DFT results

The Ti(Nb) defect in ordered Ta2.5Nb0.5Rh (P-4m2) (1 out of 4) was studied in optB88-vdW (remark: doubtful: it includes the strain energy of another functional's geometry), where its ΔE_sub equals -0.41 eV.
Within DD-r2SCANH, the Vac(O)^{0} defect (site 2 of 8) in ordered Mg0.125Zn0.875O (R3m) (supercell of 48 atoms) is found to have a theoretical widest gap in the density of states around E_F of 2.760 eV and a theoretical E_gap (HOMO-LUMO) of 2.760 eV.
Lu6Al2N (Fm-3m) was studied in N12, where its volume per atom equals 22.4 Å^3/atom.
HfZr2SeSTe4 (Cm) was studied in LAK, where its N(E) within ~0.4 eV of E_F equals 0.190 states/eV per atom.
Within vdW-DF-C09, Fe (Fm-3m) (remark: doubtful) is found to have a largest local spin magnetic moment μ_spin of 0.195 Bohr magnetons. Experimentally, Fe (γ, Fm-3m) has an ordered moment of 0.7 μB (for Fe, neutron diffraction).
Mn2Fe3Ni7 (F222) was studied in r²SCAN, where its a-axis length equals 4.974 Å, its lattice parameter b equals 7.351 Å and its c-axis lattice parameter equals 15.00 Å.
Within GAM, Zr3Ti3Sn2Si (P-62m) is found to have a N(E) within ~0.4 eV of E_F of 0.606 states/eV per atom.
Within HSE12s, Ta3Mo (100) (P4/nmm) (9.7-Å-thick slab) is found to have a workfunction of 3.79 eV.